Calculated properties

[PBEsol] Pt4NiCu5 [P4/mmm], +2% (001) biaxial strain, out-of-plane dimension fixed (remark: doubtful): N(E) within ~0.2 eV of EF = 1.085 states/eV per atom, near-EF spin polarization = -20.74 %, maximum local spin moment = 0.309 Bohr magnetons
[LDA] Mn2CoPd [P4/mmm] (remark: doubtful): avg. Fermi velocity vF = 3.178 10⁵ m/s
[rVV10] C12H14Cl2P2O8 [P-1]: compression modulus = 15 GPa
[LDA] TiBi2 [Pnma]: computed bandgap = 0.0 eV
[HSE06] AgNiRhCl6 [P-31m]: computed bandgap = 2.3 eV
[LDA] SrGe2I6 [C2/m], under biaxial strain of +1% in the (001) plane: computed Eg^dir = 2.317 eV
[SG4] CuAuSn6 [R-3]: average volume per atom = 24 A^3/atom
[r2SCAN] Sc4SSe5 [C2/m], uniaxially strained by +0.8% along [100]: unit cell dimension a = 16.77 angstrom, cell parameter along the b axis = 3.817 angstrom, c lattice constant = 7.727 angstrom, D_calc = 4.205 g/cm^3, mean nearest-neighbour distance = 2.637 angstrom, shortest Sc nearest-neighbour distance = 2.576 angstrom
[PET-OMat-S (machine-learned potential)] CSi5 [P-3m1]: average volume per atom = 18 A^3/atom
[M06-SX] HfPt2S2Se4 [Cm]: computed bandgap = 1.6 eV
[r2SCAN] GaIn2N3 [Amm2]: computed Eg^dir = 0.507 eV
[PBEsol] Ni3AuO [Pm-3m]: softest optical mode frequency at q = 0 (negative if unstable) = 125.7 1/cm
[BEEF-vdW] TiV2C2 [R-3m]: N(E) within ~0.2 eV of EF = 0.374 states/eV per atom
[PBEsol] La2Pd4P3 [I-4m2]: unit cell dimension a = 4.151 angstrom, c lattice constant = 19.13 angstrom, D_calc = 8.024 g/cm^3, mean nearest-neighbour distance = 2.545 angstrom
[rev-vdW-DF2] AlPGeS [P3m1] (remark: without LO-TO splitting): highest-frequency Γ mode without LO–TO splitting = 437 1/cm
[PBEsol] La3LuCo4Sn2 [Amm2], 3 GPa: magnetic moment per atom = 0.1 μ_B/atom